Calculated properties

We ran ωB97M-V/SMD//B3LYP-D4 on Si–N bond cleavage in Si(CH3)(NH2)2-NHSiH3 (a cluster model of SiCN) by aqueous F⁻ in the presence of NH4⁺ (3 further explicit waters, etchant at 1 mol/L, its parts already together, associative path) (remark: this method missed its lab check; probably overstates the barrier, as another protonated group would leave first; ωB97M-V's Si-N barriers are far below those from measured etch rates) and found that its Gibbs energy barrier at 25 °C (largest rise from the reactants or any minimum reached first) is 65.0 kJ/mol and its log10 of the Eyring rate per bond in s⁻¹ (25 °C, 1 mol/L of preassociated etchant) is 1.4.
When the reaction MoCp2Cl2(g) + 2 CH3CH(CH3)OH(g) → Mo(s) + 2 CpH(g) + 2 CH3C(CH3)O(g) + 2 HCl(g) is calculated with ωB97M-V with measured sublimation enthalpies (remark: this method missed its lab check), the reaction enthalpy at 298 K is 1.67 eV.
When an interstitial C atom in beta-Ga2O3 (charge +1, spin 1/2, about C1 symmetry, nucleus: O with 1 C at 1.34 Å and 2 Ga at 1.93 to 2.05 Å, 1.34 Å from the atom with the most spin) is calculated with PBEsol on HSE06 geometries (remark: this charge is never the stable one; the sign means little, as η is near 1), the quadrupole coupling eQVzz/h of ¹⁷O is 7.12 MHz.
When an ordered monolayer of the thiol C12H10S (R-SH → RS* + ½ H2, R = biphenyl-4-yl) on bare Co(0001) (3.17 molecules per nm², 1 per cell) is calculated with BEEF-vdW on rev-vdW-DF2 geometries (remark: not checked against measurements), the reaction energy per molecule (from the uncoated surface and the gas, negative if favourable) is -1.65 eV and the work function of the uncoated surface is 5.14 eV.
We ran RPBE on r2SCAN geometries on Cd incorporated on the Al sublattice in Al3Sc [#221] (rich limits set by the pure elements or spontaneous vacancies, ignoring other compounds) (remark: not checked against measurements) and found that its solution energy (Al-rich, Cd from bulk Cd) is 0.47 eV and its solution energy (Sc-rich, Cd from bulk Cd) is -0.11 eV.
When Si on Ga's site with added H near the interface of Si3N4 on the polar faces of GaN (3.3 Å into the GaN from interface 1, the Ga face, (0001), of GaN against Si3N4) is calculated with r2SCAN (remark: one site in one model; the passivant doesn't stay bonded at the defect; not checked against measurements), the binding energy (positive if bound) relative to a free H atom (Fermi level at the VBM of GaN) is 2.80 eV and the binding energy (positive if bound) relative to a free H atom (Fermi level at mid-gap of GaN) is 1.62 eV.
When a C atom (in C2H5S; bonded to 3 H and C) of reacted EtSH (split into C2H5S (on C) and H (on C)) on bare diamond(100), with symmetric dimers (2×1) (coverage 0.99 per nm²) is calculated with HSE06 ΔSCF on r2SCAN+rVV10 geometries (remark: its lab check passed, but had no case like this; other products may be lower), the core-level C 1s binding energy (from the vacuum level of the adsorbate-free surface, calibrated to one measured line) is 290.33 eV and the core-level C 1s binding-energy shift (relative to the substrate's own line) is -0.67 eV.
When the reaction H2* → 2 H* on Al-terminated γ-TiAl(110) precovered with 8.8 H per nm² (1.37 nm² cell) is calculated with r2SCAN+rVV10//rev-vdW-DF2 (remark: the same calculation in rev-vdW-DF2 missed its lab check on clean surfaces' barriers; the slab's lower magnetic state isn't used), the activation barrier from the adsorbed reactant is 0.75 eV, the reverse activation barrier from the separately adsorbed products is 1.15 eV, the energy of the transition state relative to the gas-phase reactant is 0.79 eV and the energy of the transition state less that on the clean surface, both relative to the gas is -0.04 eV.
When ZnEt2 adsorbed on 4H-SiC(000-1), with one H on each top C atom (coverage 1.02 per nm², intact) is calculated with RPBE-D3//r2SCAN+rVV10 (remark: not checked against measurements), the adsorption energy (negative if bound) is -0.60 eV.
We ran HISS on N-on-O substitutional defect near the amorphous HfO2/amorphous InGaZn4O7 heterointerface (0.7 Å into the amorphous HfO2 from interface 2, at a site bonded to 3 Hf) (remark: one site in one model; a metastable level in HSE06; includes a wider rearrangement of the stack; not converged with the cell's size; the same calculation in HSE06 missed its lab check) and found that its transition level above valence band of amorphous InGaZn4O7 (+2/+1) is 2.82 eV.
We ran r2SCAN on a Ga atom (bonded to 4 O; 3.55 Å from the defect) at an O vacancy holding one H (charge -1; as H on metal; the missing O was bonded to 2 Ga and 2 Zn; nearest metals Ga at 1.6 Å, Zn at 1.7 Å, Zn at 2.0 Å, Ga at 2.5 Å and Zn at 3.4 Å) in amorphous InGaZnO4 quenched at 3 K/ps (remark: such values missed their lab check; a learned potential made the glass; it may ionize in a larger cell; metals trap two of the electrons, and in HSE06 such forms are almost never as stable as charge +1; the sign means little, as η is near 1) and found that its quadrupole coupling C_Q of ⁷¹Ga is 6.4 MHz and its field-gradient asymmetry η is 0.95.
When the ligand transfer F* + HfCl4 → Cl* + HfFCl3, which hands Cl to a top La atom (originally bonded to 9 F) on (0001) LaF3 (1.33 nm² cell) is calculated with rev-vdW-DF2//r2SCAN+rVV10 (remark: not checked against measurements), the adsorption energy before reaction (negative if bound) is -1.54 eV, the reaction energy (from the separated reactants to the separated products) is -0.31 eV, the reaction energy (from the separated reactants to the adsorbed products, before desorption) is -1.69 eV and the desorption energy of the gaseous product is 1.38 eV.
When gaseous Re(O)H (name: hydridooxorhenium) is calculated with binary-encounter-Bethe (BEB) theory on G0W0 levels//ωB97X-D3(BJ) (remark: not checked against measurements; a ground state's spin is unsure), the peak total electron-impact ionization cross section is 8.06 Å² and the electron energy at the peak of the ionization cross section is 72 eV.
We ran harmonic transition-state theory on optB88-vdW//rev-vdW-DF2 on the reaction Ni(Cp)* + H* → Ni* + CpH* on Al-terminated NiAl(100) (remark: the same calculation in rev-vdW-DF2 missed its lab check on barriers; the saddle is only one stage's, and another may be higher; DFT didn't follow the whole path) and found that its log10 of the forward rate constant in s⁻¹ (200 °C, per site at unit coverages) is -3.1, its log10 of the forward rate constant in s⁻¹ (300 °C, per site at unit coverages) is -0.8, its log10 of the forward rate constant in s⁻¹ (400 °C, per site at unit coverages) is 0.9 and its log10 of the backward rate constant in s⁻¹ (300 °C, per site at unit coverages) is 1.2.
When the reaction Ir(MeCp)(cod)* + O* → Ir(cyclo[C(CH2)CHCHCHCH])(cod)* + OH* on Ir(100) (cod: 1,5-cyclooctadiene) is calculated with optB88-vdW//rev-vdW-DF2 (remark: the same calculation in rev-vdW-DF2 missed its lab check), the activation barrier from the separately adsorbed reactants is 0.41 eV.
We ran ωB97M-V//ωB97X-D3(BJ) on the gas-phase dissociative ionization e⁻ + Hf(SiCl3)(NMe2)3 → Hf(NMe2)3⁺ + SiCl3 + 2 e⁻ (remark: not checked against measurements) and found that its thermochemical threshold energy at 0 K is 8.89 eV.
When O incorporated on the As sublattice in AlAs (net spin 0 μB at charge +1 and 1 μB at charge 0) is calculated with r2SCAN (remark: such values missed their lab check), the emission width at 0 K (electron capture at charge +1) is 0.14 eV and the emission width at 0 K (hole capture at charge 0) is 0.26 eV.
We ran DD-RSH-CAM on C incorporated on the Zr sublattice in ZrO2 [#29] (remark: the carriers may be the host's own; a charge may not be stable; a further charge may be stable) and found that its highest stable charge is 3 e.
We ran rev-vdW-DF2 on the dissociation step *Hf(CH2)(CH3) → *Hf(CH3) + *CH2 on the (100) facet of HfN terminated by both Hf and N and found that its Hf-C distance in the transition state (breaking bond) is 3.30 Å, its magnitude of the transition state's imaginary frequency (rigid slab) is 68 cm-1, its net Bader charge on the adsorbate in the transition state is -0.78 e and its zero-point correction to the forward barrier is 0.01 eV.
We ran r2SCAN-D4/SMD//B3LYP-D4 on neutral aqueous hydrolysis of Hf(OH)F2–OHf(OH)3 (a cluster mimicking HfO2) at the Hf–O bond (3 further explicit waters, in pure water, hydrolysis) (remark: this method missed its lab check; includes the metal's uptake of water; the metal may hold too few waters; forms with a further bridge, which can be much lower, were left out) and found that its Gibbs energy of the reactant complex relative to the separated reactants (25 °C) is -123.1 kJ/mol, its Gibbs energy of the transition state relative to the separated reactants (Hf-O breaks, 25 °C) is -67.5 kJ/mol and its Gibbs energy of the product complex relative to the separated reactants (25 °C) is -85.5 kJ/mol.
When the reaction Sn* + 4 F* + 2 NMe3(g) → Sn vacancy + SnF4(NMe3)2(g) at a top Sn atom (originally bonded to 6 F) on (001) SnF4 (1.65 nm² cell) is calculated with ωB97M-V//r2SCAN+rVV10 (remark: not checked against measurements), the overall reaction energy per atom removed is 1.37 eV.
We ran PBEsol on La on In's site in wurtzite InN [P63mc] (neutral) (remark: the host's gap nearly or wholly closes in this functional) and found that its stretching force constant between La and N (the 3 nearest N) is 6.5 eV/Å² and its stretching force constant between La and N (the 4th nearest N) is 5.6 eV/Å².
We ran r2SCAN on TiSi2 [#180] (C40 structure, in shear on (0001) along [-12-10], other stresses relaxed) and found that its volume change (at 21% shear strain) is 0.0 % and its volume change (at 24.5% shear strain) is 0.3 %.
When gaseous SbCl2(OiPr) (name: dichloro(isopropoxo)antimony) is calculated with binary-encounter-Bethe (BEB) theory on Hartree-Fock orbitals with an ωB97M-V threshold (remark: not checked against measurements), the electron energy at the peak of the ionization cross section is 74 eV.
When O adsorbed on clean InP(110), coverage 24.5 nm⁻² (1.47 nm² cell) is calculated with HSE06//r2SCAN+rVV10 (remark: a rebuilt layer, which a real surface needn't reach; r2SCAN+rVV10 missed its lab check on level shifts), the shift of the vacuum level from the unmodified surface (against the potential deep in the slab) is 1.74 eV.
We ran HSE06 on a Be–As defect pair (Be_B–As_B) in cubic BAs [#216] (in its lowest form at each charge) (remark: not checked against measurements) and found that its relaxation volume (charge +1, Fermi level at the valence band top) is 21.8 Å³, its relaxation volume (charge +1, Fermi level at the conduction band bottom) is 20.7 Å³, its slope of the formation energy with tensile biaxial strain in the (001) plane (charge +1, Fermi level at the valence band top, minimum over orientations) is -307 meV/%, its slope of the formation energy with tensile biaxial strain in the (001) plane (charge +1, Fermi level at the valence band top, maximum over orientations) is -292 meV/%, its slope of the formation energy with tensile strain under uniaxial stress along [110] (charge +1, Fermi level at the valence band top, minimum over orientations) is -153 meV/% and its slope of the formation energy with tensile strain under uniaxial stress along [110] (charge +1, Fermi level at the valence band top, maximum over orientations) is -135 meV/%.
When an O–Nb defect pair (O_S–Nb_Mo) in 2H-MoS2 (2H polytype, at the measured lattice, charge -1) is calculated with r2SCAN (remark: such values missed their lab check, which had only other elements), the initial-state S 2p binding-energy shift from the perfect crystal (one atom 2.4 Å from the defect's centre) is -0.75 eV, the initial-state Mo 3d binding-energy shift from the perfect crystal (mean over 2 atoms 2.4 Å from the defect's centre) is -0.26 eV, the initial-state S 2p binding-energy shift from the perfect crystal (mean over 2 atoms 2.7 Å from the defect's centre) is -0.74 eV, the initial-state S 2p binding-energy shift from the perfect crystal (mean over 2 atoms 3.2 Å from the defect's centre) is -0.69 eV, the initial-state Mo 3d binding-energy shift from the perfect crystal (mean over 2 atoms 3.4 Å from the defect's centre) is -0.48 eV and the initial-state S 2p binding-energy shift from the perfect crystal (mean over 2 atoms 3.4 Å from the defect's centre) is -0.43 eV.
We ran r2SCAN+rVV10 on initially bare rutile GeO2(110), after replacing 8.4 O per nm² by S (1.07 nm² cell) (remark: a rebuilt layer, which a real surface needn't reach; sensitive to the slab's thickness) and found that its number of broken back bonds in the cell is 2.
We ran r2SCAN on an O atom (bonded to 3 In and 1 Zn; 3.55 Å from the defect) at an O vacancy (charge +2; the missing O was bonded to 3 In and 1 Ga; nearest metals Ga at 2.3 Å, In at 2.6 Å, In at 2.6 Å, In at 2.6 Å and Zn at 2.7 Å) in amorphous In-Ga-Zn oxide (In:Ga:Zn = 4:1:1) (remark: such values missed their lab check; a learned potential made the glass) and found that its quadrupole coupling C_Q of ¹⁷O is -1.94 MHz and its field-gradient asymmetry η is 0.70.
When isolated Ni_ad on Ru(0001) (biaxial tension, ε = 1.5%) is calculated with r2SCAN+rVV10, the distance to the nearest Ru atom (at its lowest site) is 2.36 Å, the height above the clean surface's outermost atom (at its lowest site) is 1.66 Å, the Bader charge (at its lowest site) is 0.01 e, the magnitude of its Hirshfeld spin moment (at its lowest site) is 0.57 μB and the energy in the hcp hollow less that in the fcc hollow is -0.207 eV.
We ran r2SCAN molecular dynamics on the recoil ejection of GaCl from the surface of GaAs (110) (bare starting surface, added chlorine coverage 3.0 nm⁻²) (kick along the outward normal to the group GaCl as a whole with ligands that it shared with its neighbours, which has 3 Ga-As and 1 Cl-Ga bonds to the surface and whose Ga lies 1.91 Å below the highest atom, 1.35 nm² cell at 0 K, one trajectory after a recoil of 5.882 eV) and found that its rise of the GaCl (at 232.96 fs) is 3.50 Å.
When bond-breaking attack by aqueous HF, with H3PO4 present, on the Si–O bond of the low-k SiOCH model cluster Si(OSiH3)(CH3)2–OSiH3 (3 further explicit waters, etchant at 1 mol/L, its parts already together, associative path) is calculated with ωB97M-V/SMD//B3LYP-D4 (remark: this method missed its lab check), the Gibbs energy of the reactant complex relative to the separated reactants (25 °C) is 31.4 kJ/mol, the Gibbs energy of the first transition state relative to the separated reactants (Si-F forms and H transfer, 25 °C) is 83.8 kJ/mol, the Gibbs energy of the intermediate relative to the separated reactants (adduct, 25 °C) is 82.4 kJ/mol and the Gibbs energy of the product complex relative to the separated reactants (25 °C) is 12.8 kJ/mol.